Computed values

crystal	space group	functional	electron-phonon resistivity at 300 K [μΩ·cm]
rhombohedral Ti2Ir3In2	R-3m, rhombohedral	PBEsol + spin-orbit coupling	24.0